{"formula": "free-standing (100) slab of polar orthorhombic (Pca21) HfO2 with 6 cation layers", "case": "polar axis c, 1×2 cell, bare, doped with 1 Ti for Hf per 51 Å² cell, dopants in the middle layers", "xc": "PBEsol on r²SCAN+rVV10 geometries", "remark": "not checked against measurements; the doped film is only metastable", "solution energy (taking up rutile TiO2 and giving off monoclinic HfO2) [eV per Ti]": 0.111, "magnitude of the change on doping in the vacuum-level step [eV]": 0.08}
{"formula": "t-Hf0.5Zr0.5O2 (101) slab in vacuum (P42/nmc, 6 cation layers)", "case": "indexed on a 3.6 × 3.6 × 5.2 Å cell, Hf and Zr in alternate planes, bare, doped with 1 Ti for Hf per 45 Å² cell, dopants in the outermost cation layer", "xc": "PBEsol on r²SCAN+rVV10 geometries", "remark": "not checked against measurements; the doped film is only metastable", "solution energy (taking up rutile TiO2 and giving off monoclinic HfO2) [eV per Ti]": 0.157, "change on doping in the vacuum-level step (face near the dopants minus far face) [eV]": -0.20}
{"formula": "free-standing (100) slab of polar orthorhombic (Pca21) ZrO2 with 6 cation layers", "case": "polar axis c, 1×2 cell, bare, doped with 1 Ti for Zr per 51 Å² cell, dopants in the middle layers", "xc": "LDA on r²SCAN+rVV10 geometries", "remark": "not checked against measurements; includes the doped film's leaving its phase", "solution energy (taking up rutile TiO2 and giving off monoclinic ZrO2) [eV per Ti]": -0.362, "magnitude of the change on doping in the vacuum-level step [eV]": 0.05}